Calculations on the (110) facet of tetragonal Al₃CuAg (I4mm) (11.9 Å film) with rev-vdW-DF2 (remark: doubtful) yield an average DOS within approximately ±0.2 eV of the Fermi level of 0.493 states/eV per atom.
With HSEsol, we obtain for the (101̄0) facet of hexagonal AlCu₁₁ (P6̄2m) (3.8 Å film) an average DOS within approximately ±0.2 eV of the Fermi level of 0.259 states/eV per atom.
Calculations on the (100) facet of tetragonal AgAuZr₆ (I4/mmm) (11.2 Å film) with HSE06 yield an average DOS within approximately ±0.2 eV of the Fermi level of 0.924 states/eV per atom.
Calculations on monoclinic Ga₂AsSb (P2₁) with HSE06 yield an average DOS within approximately ±0.2 eV of the Fermi level of 0.335 states/eV per atom.
With optPBE-vdW, we obtain for orthorhombic InAu₃Pd (Cmcm) an average DOS within approximately ±0.2 eV of the Fermi level of 0.311 states/eV per atom.
With HSE06, we obtain for the (11-20) surface of TiV2C2 (R-3m) (10.3 Å film) an average DOS within approximately ±0.2 eV of the Fermi level of 0.338 states/eV per atom.
With rMS-RPBEl, we obtain for tetragonal Ag₂Au₃ (I4/mmm) (remark: doubtful) an average DOS within approximately ±0.2 eV of the Fermi level of 0.302 states/eV per atom.
Calculations on a (100) film of CePd2Si2 (about 8 Å thick, with Sr for the outermost Ce) with PBEsol (remark: doubtful) yield an average DOS within approximately ±0.2 eV of the Fermi level of 1.030 states/eV per atom and a spin polarisation of the electronic states near the Fermi level of 26.04 %.
With r2SCAN, we obtain for tetragonal Pd₃Pt₅ (P4/mmm) an average DOS within approximately ±0.2 eV of the Fermi level of 1.788 states/eV per atom.
With HSE06, we obtain for the (101̄0) facet of rhombohedral AlZn₂PdY₄ (R3̄m) (7.2 Å film) an average DOS within approximately ±0.2 eV of the Fermi level of 0.683 states/eV per atom.
Calculations on a thin film exposing the (101̄0) face of In₃RhCa₃Ge₂ (about 13 Å thick (on the ordered crystal's own axes), with Y for the outermost Ca) with PBEsol yield an average DOS within approximately ±0.2 eV of the Fermi level of 0.607 states/eV per atom.
Calculations on the (11-20) surface of CaScB4 (P6/mmm) (4.8 Å film) with PBEsol yield an average DOS within approximately ±0.2 eV of the Fermi level of 0.827 states/eV per atom.